Task: estimate the r²SCAN result for monoclinic (P21/c) ZrO2 with Mg on 3.12% of the cation sites and W on 3.12% of the cation sites (stress-free, one quasi-random Zr30MgWO64 cell).
Answer: average low-frequency dielectric constant at constant strain 20.6, smallest principal component of the clamped static dielectric tensor 16.8, intermediate principal component of the static permittivity tensor (clamped) 21.6 and largest principal low-frequency dielectric constant, clamped (fixed strain) 23.4

Task: estimate the GGA-PBEsol result for a (111) superlattice composed of the perovskites SrTiO3 and BaTiO3 (3 and 1 cation planes in turn, stress-free, space group Cm, pseudocubic axes a ≤ b ≤ c, single domain at 0 K and fixed strain) (remark: the same calculation in r2SCAN+rVV10 missed its lab check; functionals disagree over twofold along one direction; the cell is polar, so this may be a frozen ferroelectric's response; its symmetry isn't settled; omits the quantum motion that keeps real SrTiO3 non-polar).
Answer: average static permittivity ⟨εs⟩ 188, out-of-plane static dielectric constant 196, static dielectric tensor component εaa 232, static dielectric tensor component εbb 184 and static εr along c 147

Task: estimate the GGA-PBEsol result for m-ZrO2 (space group P21/c) with substitutional Al at 6.25% and Sc at 6.25% of cation sites plus charge-compensating vacancies at 3.12% of O sites (fully relaxed Zr28Al2Sc2O62 supercell, one special quasi-random structure).
Answer: average low-frequency dielectric constant at constant strain 20.7, smallest principal component of the clamped static dielectric tensor 17.4, intermediate principal component of the static permittivity tensor (clamped) 21.2 and largest principal low-frequency dielectric constant, clamped (fixed strain) 23.4

Task: estimate the r²SCAN result for La,F-codoped t-HfO2 (P42/nmc) with 3.12% La on the cation sublattice and 1.56% F on the anion sublattice (fully relaxed Hf31LaO63F supercell, one special quasi-random structure) (remark: the same calculation in r2SCAN+rVV10 missed its lab check; the tetragonal cell is distorted, and is tetragonal only on average).
Answer: average low-frequency dielectric constant at constant strain 44.2, smallest principal component of the clamped static dielectric tensor 18.3, intermediate principal component of the static permittivity tensor (clamped) 53.0 and largest principal low-frequency dielectric constant, clamped (fixed strain) 61.4

Task: estimate the r²SCAN+rVV10 with PBEsol's Born charges and ε∞ result for indium-doped TiO2 anatase with interstitial lithium (1 In in place of Ti and 1 Li_int in 8 formula units) (most stable arrangement identified, unstressed, Cm (No. 8), ideal anatase frame with a ≤ b, mechanically clamped monodomain at 0 K) (remark: this method missed its lab check; functionals disagree over twofold along one direction; the cell is polar, so this may be a frozen ferroelectric's response).
Answer: average static permittivity ⟨εs⟩ 68.6, static dielectric tensor component εaa 54.1, static dielectric tensor component εbb 124 and static εr along c 27.3

Q: What does GGA-PBEsol give for anatase (TiO2)_8 containing 1 substitutional Sn at Ti positions ((101) film at +2% biaxial strain, space group Cm, the ideal anatase cell's axes, single domain at 0 K and fixed strain) (remark: the same calculation in r2SCAN+rVV10 missed its lab check)?
A: The average static permittivity ⟨εs⟩ is 79.9, the static dielectric constant perpendicular to the film is 46.5, the static dielectric tensor component εaa is 51.9, the static dielectric tensor component εbb is 162 and the static εr along c is 26.0.

Q: What does GGA-PBEsol give for (Y, Ta) co-doped monoclinic Hf0.5Zr0.5O2 (P21/c) with 3.12% Y and 3.12% Ta on the cation sites (fully relaxed Hf15Zr15YTaO64 supercell, one special quasi-random structure)?
A: The average low-frequency dielectric constant at constant strain is 19.6, the smallest principal component of the clamped static dielectric tensor is 16.0, the intermediate principal component of the static permittivity tensor (clamped) is 20.4 and the largest principal low-frequency dielectric constant, clamped (fixed strain) is 22.5.

Q: What does r²SCAN+rVV10 give for Nb,N-codoped monoclinic ZrO2 (P21/c) with Nb on 3.12% of cation sites and N on 1.56% of anion sites (fully relaxed Zr31NbO63N supercell, one special quasi-random structure)?
A: The average low-frequency dielectric constant at constant strain is 20.3, the smallest principal component of the clamped static dielectric tensor is 16.3, the intermediate principal component of the static permittivity tensor (clamped) is 21.6 and the largest principal low-frequency dielectric constant, clamped (fixed strain) is 23.1.

Q: What does r²SCAN+rVV10 with PBEsol's Born charges and ε∞ give for the perovskite polymorph of LaAlO3 (pseudomorphic (001) layer, in-plane strain εxx = εyy = 0%, C2/c, pseudocubic axes b ≥ a, one domain, constant-strain conditions at 0 K) (remark: not checked against measurements; its symmetry isn't settled)?
A: The average static permittivity ⟨εs⟩ is 26.3, the static dielectric constant perpendicular to the film is 26.3, the static dielectric tensor component εaa is 26.3, the static dielectric tensor component εbb is 26.3 and the static εr along c is 26.3.

Task: estimate the r²SCAN+rVV10 with PBEsol's Born charges and ε∞ result for an anatase TiO2 supercell of 8 formula units containing 1 substitutional Zn (Ti site) and 1 interstitial Zn (most stable configuration found, cell and ions fully relaxed, P1 symmetry, ideal anatase axes (a ≤ b), single-domain response at fixed strain, T = 0 K) (remark: this method missed its lab check; the cell is polar, so this may be a frozen ferroelectric's response).
Answer: average static permittivity ⟨εs⟩ 42.3, static dielectric tensor component εaa 45.9, static dielectric tensor component εbb 48.1 and static εr along c 32.9

Q: What does r²SCAN give for tetragonal P42/nmc ZrO2 with Al substituting 6.25% of the cation sites and charge-compensating vacancies on 1.56% of the O sites (Zr30Al2O63 SQS supercell, one configuration, matched to the polar phase's (001) plane at -1% biaxial strain, own lowest-energy orientation) (remark: the same calculation in r2SCAN+rVV10 missed its lab check)?
A: The average low-frequency dielectric constant at constant strain is 41.6, the zero-frequency out-of-plane permittivity, strain-clamped, with in-plane fourfold axis is 54.2, the smallest principal component of the clamped static dielectric tensor is 18.9, the intermediate principal component of the static permittivity tensor (clamped) is 51.1 and the largest principal low-frequency dielectric constant, clamped (fixed strain) is 54.8.

Task: estimate the HSE result for polar orthorhombic (Pca21) HfO2 with N on 3.12% of the anion sites and F on 3.12% of the anion sites (variable-cell relaxation to zero stress, Hf32O60N2F2 supercell).
Answer: average low-frequency dielectric constant at constant strain 20.6, static dielectric tensor component ε11 at fixed strain, with 1 along the long axis a 18.4, ε22^S (static) 21.5 and εc at fixed strain (static, polar axis) 21.8

Task: estimate the r²SCAN result for polar orthorhombic (Pca21) HfO2 ((011) film at +1% biaxial strain) (remark: not checked against measurements).
Answer: average low-frequency dielectric constant at constant strain 22.6, film k value (static, out-of-plane, fixed strain) 23.4, average ion-clamped dielectric constant ε∞ 4.70, static dielectric tensor component ε11 at fixed strain, with 1 along the long axis a 19.9, ε22^S (static) 24.6 and εc at fixed strain (static, polar axis) 23.4

Task: estimate the GGA-PBEsol result for La-doped anatase TiO2 with 2 La substituting for Ti and 1 oxygen vacancy per 12 formula units (most stable configuration found, cell and ions fully relaxed, P1 symmetry, ideal anatase axes (a ≤ b), single-domain response at fixed strain, T = 0 K) (remark: the same calculation in r2SCAN+rVV10 missed its lab check; the anatase cell is partly reconstructed).
Answer: average static permittivity ⟨εs⟩ 28.7, static dielectric tensor component εaa 35.3, static dielectric tensor component εbb 28.0 and static εr along c 22.9

Q: What does r²SCAN+rVV10 give for tetragonal (P42/nmc) HfO2 with uncompensated O vacancies on 1.56% of the O sites (variable-cell relaxation to zero stress, Hf32O63 supercell) (remark: this method missed its lab check; functionals disagree widely)?
A: The average low-frequency dielectric constant at constant strain is 76.3, the smallest principal component of the clamped static dielectric tensor is 17.0, the intermediate principal component of the static permittivity tensor (clamped) is 103.3 and the largest principal low-frequency dielectric constant, clamped (fixed strain) is 108.5.

Task: estimate the DFT-LDA result for germanium-doped tetragonal ZrO2 (P42/nmc) at 6.25% cation substitution, dopants stacked in consecutive adjacent cation planes normal to the polar structure's c axis (variable-cell relaxation to zero stress, Zr30Ge2O64 supercell) (remark: the same calculation in r2SCAN+rVV10 missed its lab check).
Answer: average low-frequency dielectric constant at constant strain 33.0, smallest principal component of the clamped static dielectric tensor 23.6, intermediate principal component of the static permittivity tensor (clamped) 35.0 and largest principal low-frequency dielectric constant, clamped (fixed strain) 40.5

Task: estimate the DFT-LDA result for monoclinic (P21/c) ZrO2 with Nb on 12.5% of the cation sites and compensating vacancies on 3.12% of the cation sites (stress-free, one quasi-random Zr27Nb4O64 cell).
Answer: average low-frequency dielectric constant at constant strain 20.5, smallest principal component of the clamped static dielectric tensor 16.8, intermediate principal component of the static permittivity tensor (clamped) 21.5 and largest principal low-frequency dielectric constant, clamped (fixed strain) 23.2

Task: estimate the r²SCAN result for monoclinic (P21/c) ZrO2 with Fe on 12.5% of the cation sites and compensating vacancies on 3.12% of the O sites (stress-free, one quasi-random Zr28Fe4O62 cell).
Answer: average low-frequency dielectric constant at constant strain 21.5, smallest principal component of the clamped static dielectric tensor 18.0, intermediate principal component of the static permittivity tensor (clamped) 22.5 and largest principal low-frequency dielectric constant, clamped (fixed strain) 23.9

Task: estimate the GGA-PBEsol result for TiO2 in the rutile structure ((100) film strained 25% of the way to the lattice of SnO2, space group Pnn2, the ideal rutile cell's axes, single domain at 0 K and fixed strain) (remark: the same calculation in r2SCAN+rVV10 missed its lab check; functionals disagree on how polar it is; the cell is polar, so this may be a frozen ferroelectric's response; undoped rutile TiO2 comes out much too soft).
Answer: average static permittivity ⟨εs⟩ 161, static dielectric constant perpendicular to the film 150, static dielectric tensor component εaa 150, static dielectric tensor component εbb 193 and static εr along c 139

Task: estimate the GGA-PBEsol result for ZrO2 in the tetragonal P42/nmc phase with 6.25% aluminum and 3.12% tungsten substitution on the cation sublattice (fully relaxed Zr29Al2WO64 supercell, one special quasi-random structure) (remark: the same calculation in r2SCAN+rVV10 missed its lab check; the tetragonal cell is distorted, and is tetragonal only on average).
Answer: average low-frequency dielectric constant at constant strain 42.5, smallest principal component of the clamped static dielectric tensor 19.9, intermediate principal component of the static permittivity tensor (clamped) 44.3 and largest principal low-frequency dielectric constant, clamped (fixed strain) 63.1

Task: estimate the r²SCAN+rVV10 result for Pb-doped m-HfO2 (P21/c), 3.12 cat% Pb, with 1.56% compensating O vacancies (fully relaxed Hf31PbO63 supercell, one special quasi-random structure).
Answer: average low-frequency dielectric constant at constant strain 17.9, smallest principal component of the clamped static dielectric tensor 14.9, intermediate principal component of the static permittivity tensor (clamped) 18.9 and largest principal low-frequency dielectric constant, clamped (fixed strain) 20.0

Q: What does r²SCAN+rVV10 with PBEsol's Born charges and ε∞ give for the 8-formula-unit BaTiO3 perovskite supercell with 4 Ca substituted for Ba (one quasi-random cell, stress-free, space group Pmm2, pseudocubic axes a ≤ b ≤ c, single domain at 0 K and fixed strain) (remark: this method missed its lab check; the perovskite cell's tilts and polarity may come from its cation order; the cell is polar, so this may be a frozen ferroelectric's response)?
A: The average static permittivity ⟨εs⟩ is 96.1, the static dielectric tensor component εaa is 109, the static dielectric tensor component εbb is 155 and the static εr along c is 24.6.

Task: estimate the GGA-PBEsol result for ZrO2 with the monoclinic P21/c structure and 9.38% cationic substitution by Ge (fully relaxed Zr29Ge3O64 supercell, one special quasi-random structure).
Answer: average low-frequency dielectric constant at constant strain 20.4, smallest principal component of the clamped static dielectric tensor 17.4, intermediate principal component of the static permittivity tensor (clamped) 20.8 and largest principal low-frequency dielectric constant, clamped (fixed strain) 22.9

Task: estimate the HSE result for tetragonal HfO2 (P42/nmc) whose cation sites are 3.12% Al and 3.12% Gd and whose O sites are 1.56% vacant for charge compensation (fully relaxed Hf30AlGdO63 supercell, one special quasi-random structure) (remark: the same calculation in r2SCAN+rVV10 missed its lab check; the tetragonal cell is distorted, and is tetragonal only on average; linear only in small fields).
Answer: average low-frequency dielectric constant at constant strain 28.3, smallest principal component of the clamped static dielectric tensor 18.7, intermediate principal component of the static permittivity tensor (clamped) 31.0 and largest principal low-frequency dielectric constant, clamped (fixed strain) 35.3

Task: estimate the GGA-PBEsol result for SrTiO3 (perovskite, 8 f.u. cell, 3 Y in place of Sr, 3 Al in place of Ti) (one quasi-random atomic arrangement, lattice vectors frozen at their stress-free values, symmetry P1, pseudo-cubic axes a, b, c from shortest to longest, one domain at 0 K) (remark: the same calculation in r2SCAN+rVV10 missed its lab check; the cell is polar, so this may be a frozen ferroelectric's response; omits the quantum motion that keeps real SrTiO3 non-polar).
Answer: average static permittivity ⟨εs⟩ 85.4, static dielectric tensor component εaa 112, static dielectric tensor component εbb 97.2 and static εr along c 47.3

Q: What does r²SCAN+rVV10 give for tetragonal (P42/nmc) ZrO2 with Si on 6.25% of the cation sites (clamped to the polar phase's (111) plane at 0% biaxial strain, in its own lowest orientation, one quasi-random Zr30Si2O64 cell) (remark: this method missed its lab check; functionals disagree widely)?
A: The average low-frequency dielectric constant at constant strain is 47.2, the out-of-plane static dielectric constant (constant strain, fourfold axis ~55° from the surface normal) is 40.2, the smallest principal component of the clamped static dielectric tensor is 19.6, the intermediate principal component of the static permittivity tensor (clamped) is 47.2 and the largest principal low-frequency dielectric constant, clamped (fixed strain) is 74.9.

Task: estimate the GGA-PBEsol result for polar o-HfO2 with 12.5% of the cations replaced by In and 3.12% of the O sites left vacant as compensation (fully relaxed Hf28In4O62 supercell, one special quasi-random structure).
Answer: average low-frequency dielectric constant at constant strain 22.1, static dielectric tensor component ε11 at fixed strain, with 1 along the long axis a 19.8, ε22^S (static) 22.6 and εc at fixed strain (static, polar axis) 23.8

Q: What does GGA-PBEsol give for Ce-alloyed polar Pca2₁ HfO2 with Ce on 6.25% of cation sites ((111) film, equibiaxial strain -2%, one SQS realization, cell contents Hf30Ce2O64) (remark: not checked against measurements)?
A: The average low-frequency dielectric constant at constant strain is 22.6, the film k value (static, out-of-plane, fixed strain) is 24.1, the average ion-clamped dielectric constant ε∞ is 5.33, the static dielectric tensor component ε11 at fixed strain, with 1 along the long axis a is 20.0, the ε22^S (static) is 24.4 and the εc at fixed strain (static, polar axis) is 23.3.

Q: What does DFT-LDA give for K/Ta co-substituted Sr2TiO4 (Ruddlesden-Popper phase, 1 K replacing Sr and 1 Ta replacing Ti in 4 f.u.) (lowest arrangement found, stress-free, space group Pmm2, the ideal Ruddlesden-Popper cell's axes a ≤ b, single domain at 0 K and fixed strain) (remark: the same calculation in r2SCAN+rVV10 missed its lab check)?
A: The average static permittivity ⟨εs⟩ is 65.5, the static dielectric tensor component εaa is 90.0, the static dielectric tensor component εbb is 90.0 and the static εr along c is 16.5.

Q: What does r²SCAN+rVV10 give for polar orthorhombic (Pca2_1) Hf0.5Zr0.5O2, Y on 3.12% of cation sites, Gd on 3.12% of cation sites, compensating O vacancies on 1.56% of O sites (fully relaxed Hf15Zr15YGdO63 supercell, one special quasi-random structure)?
A: The average low-frequency dielectric constant at constant strain is 22.9, the static dielectric tensor component ε11 at fixed strain, with 1 along the long axis a is 20.0, the ε22^S (static) is 24.1 and the εc at fixed strain (static, polar axis) is 24.8.

Task: estimate the r²SCAN+rVV10 result for Fe-doped m-ZrO2 (P21/c), 6.25 cat% Fe, with 1.56% compensating O vacancies (fully relaxed Zr30Fe2O63 supercell, one special quasi-random structure).
Answer: average low-frequency dielectric constant at constant strain 20.0, smallest principal component of the clamped static dielectric tensor 16.9, intermediate principal component of the static permittivity tensor (clamped) 21.0 and largest principal low-frequency dielectric constant, clamped (fixed strain) 22.2

Q: What does r²SCAN give for tetragonal P42/nmc HfO2 with Mn substituting 6.25% of the cation sites and charge-compensating vacancies on 3.12% of the O sites (fully relaxed Hf30Mn2O62 supercell, one special quasi-random structure) (remark: the same calculation in r2SCAN+rVV10 missed its lab check; the tetragonal cell is distorted, and is tetragonal only on average)?
A: The average low-frequency dielectric constant at constant strain is 29.1, the smallest principal component of the clamped static dielectric tensor is 23.1, the intermediate principal component of the static permittivity tensor (clamped) is 28.0 and the largest principal low-frequency dielectric constant, clamped (fixed strain) is 36.3.